First-principles data

According to PET-MAD-S 1.6 (machine-learned potential), orthorhombic Ba2GaSe (barium gallium selenide) (space group Cmcm) has a lowest optical phonon frequency at Γ (imaginary shown as negative) of 35.19 cm-1.
According to PET-OMat-S (machine-learned potential), TaCr8 (space group I4/mmm) has a lowest optical phonon frequency at Γ (imaginary shown as negative) of 133.7 cm-1.
At the HSE12 level, hexagonal intermetallic Sr2In (space group P-62m) shows a lowest optical phonon frequency at Γ (imaginary shown as negative) of 40.48 cm-1.
According to DFT-PBEsol, orthorhombic RuPd3Co2Si3 (ruthenium palladium cobalt silicide) (space group Amm2) has a lowest optical phonon frequency at Γ (imaginary shown as negative) of 83.94 cm-1.
According to PET-MAD-S 1.6 (machine-learned potential), tetragonal Pb2AgLiTe2F2 (space group P-4m2) has a lowest optical phonon frequency at Γ (imaginary shown as negative) of 12.19 cm-1.
At the Stillinger-Weber (force field) level, Hg2ZnSSe2 (space group Cmc21) shows a lowest optical phonon frequency at Γ (imaginary shown as negative) of 54.62 cm-1.
According to DFT-PBEsol, AgCd2GaTe4 (space group Pm) has a lowest optical phonon frequency at Γ (imaginary shown as negative) of 19.33 cm-1.
According to r2SCAN+D3(BJ), triclinic C7H9NO6S (space group P-1) (at p = 1.5 GPa) has a lowest optical phonon frequency at Γ (imaginary shown as negative) of 55.53 cm-1.